Calculated properties

- C26H29HgNO3 [#1]: r2SCAN+rVV10 elastic modulus c44 5.1 GPa, elastic modulus c55 6.2 GPa, elastic modulus c66 9.5 GPa, elastic modulus c14 1.3 GPa, elastic modulus c15 0.8 GPa, elastic modulus c16 2.0 GPa
- AgV2O6 [#2]: DFT-r2SCAN energy above the convex hull 17 meV per atom, cohesion energy 5.24 eV atom⁻¹, mass per unit volume 4.87 g cm⁻³
- La6Zn5Sb [#65]: DFT-r2SCAN density of electronic states at εF 0.84 per eV per atom
- Na2TbYSe4 [#10]: r2SCAN+rVV10 shifted to the HSE06 gap (remark: 4f levels left out) calculated optical absorption onset relative to Eg 0.92 eV, direct absorption onset at α = 10 μm⁻¹ 3.63 eV, coefficient of direct absorption for 589 nm light 0.00 per μm, photovoltaic efficiency limit of a 0.5 μm film from direct optical transitions 0.9 %
- Eu6UO12 [#148]: r2SCAN shifted to the HSE06 gap direct absorption onset at α = 1 μm⁻¹ 3.27 eV, calculated optical absorption onset relative to Eg 0.07 eV, direct absorption onset at α = 10 μm⁻¹ 3.27 eV, coefficient of direct absorption for 589 nm light 0.00 per μm, photovoltaic efficiency limit of a 0.5 μm film from direct optical transitions 2.4 %
- SrPtZn2 [#160]: DFT-r2SCAN Pt 5d electron count per atom (filled states) 9.5, DOS-weighted average of E − EF over occupied Pt 5d states -3.26 eV, Zn 3d electron count per atom (filled states) 10, DOS-weighted average of E − EF over occupied Zn 3d states -7.47 eV
- Tl3Np3ZrS8 [R-3m]: r2SCAN+rVV10 electron DOS effective mass 0.56 m_0, effective density of states at the conduction band edge at 300 K 1e+19 cm^-3, energy distance to the next-lowest conduction band with the same spin orientation 0.32 eV, ΔE from CBM to opposite-spin CBM 0.35 eV, effective hole mass 0.82 m_0, hole DOS effective mass 1.1 m_0
- C11H14N4O5 [#2]: r2SCAN+rVV10 V/N 8.4 A^3/atom